Computed values

With r2SCAN meta-GGA, we obtain for TiIr5Al4 (No. 123) a real part of the dielectric constant at a wavelength of 633 nm of 4.9 and an absorptive part ε_2 of the complex permittivity for 633 nm light of 14. Calculations on MgPt2Zn3Si2 (P3m1) with r2SCAN meta-GGA yield a real part of the dielectric constant at a wavelength of 633 nm of 7.3 and an absorptive part ε_2 of the complex permittivity for 633 nm light of 15. Calculations on La2Pt4Al3Ge (P-4m2) with r2SCAN meta-GGA yield a real part of the dielectric constant at a wavelength of 633 nm of -5.5 and an absorptive part ε_2 of the complex permittivity for 633 nm light of 13. Calculations on Sr2IrPt3Si4 (No. 115) with r2SCAN meta-GGA yield a real part of the dielectric constant at a wavelength of 633 nm of -6.0 and an absorptive part ε_2 of the complex permittivity for 633 nm light of 16. With r2SCAN meta-GGA, we obtain for Sc2Ni5B4 (No. 5) a real part of the dielectric constant at a wavelength of 633 nm of -2.1 and an absorptive part ε_2 of the complex permittivity for 633 nm light of 21. Calculations on Ba3Pt3Zn2 (Cmcm) with r2SCAN meta-GGA yield a real part of the dielectric constant at a wavelength of 633 nm of 1.4 and an absorptive part ε_2 of the complex permittivity for 633 nm light of 13. With r2SCAN meta-GGA, we obtain for Ba2Pd3ZnGe4 (No. 115) a real part of the dielectric constant at a wavelength of 633 nm of -6.3 and an absorptive part ε_2 of the complex permittivity for 633 nm light of 12. With r2SCAN meta-GGA, we obtain for ZrRuPtIn (No. 216) a real part of the dielectric constant at a wavelength of 633 nm of 8.6 and an absorptive part ε_2 of the complex permittivity for 633 nm light of 23. Calculations on SrHf3As4 (P63/mmc) with r2SCAN meta-GGA yield a real part of the dielectric constant at a wavelength of 633 nm of 8.5 and an absorptive part ε_2 of the complex permittivity for 633 nm light of 9.3. With r2SCAN meta-GGA, we obtain for YCo2SiB (No. 107) a real part of the dielectric constant at a wavelength of 633 nm of -0.04 and an absorptive part ε_2 of the complex permittivity for 633 nm light of 17. With r2SCAN meta-GGA, we obtain for La2Pd4AgSn3 (P-4m2) a real part of the dielectric constant at a wavelength of 633 nm of -3.6 and an absorptive part ε_2 of the complex permittivity for 633 nm light of 14. With r2SCAN meta-GGA, we obtain for SrMg2AuZn (I4mm) a real part of the dielectric constant at a wavelength of 633 nm of -13 and an absorptive part ε_2 of the complex permittivity for 633 nm light of 10. Calculations on LaNiGa3 (No. 119) with r2SCAN meta-GGA yield a real part of the dielectric constant at a wavelength of 633 nm of 5.1 and an absorptive part ε_2 of the complex permittivity for 633 nm light of 17. With r2SCAN meta-GGA, we obtain for Ca2Pd4Ga3Ge (No. 115) a real part of the dielectric constant at a wavelength of 633 nm of -15 and an absorptive part ε_2 of the complex permittivity for 633 nm light of 12. Calculations on Ta2IrGa3 (No. 194) with r2SCAN meta-GGA yield a real part of the dielectric constant at a wavelength of 633 nm of 4.2 and an absorptive part ε_2 of the complex permittivity for 633 nm light of 18. Calculations on MgIrCuSn (No. 216) with r2SCAN meta-GGA yield a real part of the dielectric constant at a wavelength of 633 nm of 0.61 and an absorptive part ε_2 of the complex permittivity for 633 nm light of 7.3. With r2SCAN meta-GGA, we obtain for Zr2AlB2 (No. 65) a real part of the dielectric constant at a wavelength of 633 nm of 6.3 and an absorptive part ε_2 of the complex permittivity for 633 nm light of 17. With r2SCAN meta-GGA, we obtain for NiRhPt2 (No. 139) a real part of the dielectric constant at a wavelength of 633 nm of -21 and an absorptive part ε_2 of the complex permittivity for 633 nm light of 33. Calculations on YAsO (Imm2) with r2SCAN meta-GGA yield a real part of the dielectric constant at a wavelength of 633 nm of 7.2 and an absorptive part ε_2 of the complex permittivity for 633 nm light of 20. With r2SCAN meta-GGA, we obtain for K3Au5In (No. 74) a real part of the dielectric constant at a wavelength of 633 nm of -1.7 and an absorptive part ε_2 of the complex permittivity for 633 nm light of 18. With r2SCAN meta-GGA, we obtain for Y2Al (No. 139) a real part of the dielectric constant at a wavelength of 633 nm of -2.8 and an absorptive part ε_2 of the complex permittivity for 633 nm light of 18. Calculations on ScZr4 (No. 87) with r2SCAN meta-GGA yield a real part of the dielectric constant at a wavelength of 633 nm of -4.9 and an absorptive part ε_2 of the complex permittivity for 633 nm light of 17. With r2SCAN meta-GGA, we obtain for Cu2Si (No. 8) a real part of the dielectric constant at a wavelength of 633 nm of -8.8 and an absorptive part ε_2 of the complex permittivity for 633 nm light of 27. With r2SCAN meta-GGA, we obtain for BaCa2Au2 (No. 139) a real part of the dielectric constant at a wavelength of 633 nm of -11 and an absorptive part ε_2 of the complex permittivity for 633 nm light of 7.9. Calculations on Mg2RhAu (No. 123) with r2SCAN meta-GGA yield a real part of the dielectric constant at a wavelength of 633 nm of -16 and an absorptive part ε_2 of the complex permittivity for 633 nm light of 15. With r2SCAN meta-GGA, we obtain for SrRhIrGa2 (No. 119) a real part of the dielectric constant at a wavelength of 633 nm of -4.7 and an absorptive part ε_2 of the complex permittivity for 633 nm light of 19. Calculations on Mg2PtAu (P4/mmm) with r2SCAN meta-GGA yield a real part of the dielectric constant at a wavelength of 633 nm of -20 and an absorptive part ε_2 of the complex permittivity for 633 nm light of 15. Calculations on Ti2FeCo (No. 123) with r2SCAN meta-GGA yield a real part of the dielectric constant at a wavelength of 633 nm of 7.5 and an absorptive part ε_2 of the complex permittivity for 633 nm light of 25. With r2SCAN meta-GGA, we obtain for RhAgIn2 (No. 123) a real part of the dielectric constant at a wavelength of 633 nm of -5.2 and an absorptive part ε_2 of the complex permittivity for 633 nm light of 16. Calculations on Sc8CS3 (No. 166) with r2SCAN meta-GGA yield a real part of the dielectric constant at a wavelength of 633 nm of -0.74 and an absorptive part ε_2 of the complex permittivity for 633 nm light of 12. Calculations on Hf4GeC2As (No. 187) with r2SCAN meta-GGA yield a real part of the dielectric constant at a wavelength of 633 nm of -1.2 and an absorptive part ε_2 of the complex permittivity for 633 nm light of 18. With r2SCAN meta-GGA, we obtain for ordered Pd3Ga0.5Al0.5 (No. 123) a real part of the dielectric constant at a wavelength of 633 nm of -1.4 and an absorptive part ε_2 of the complex permittivity for 633 nm light of 34.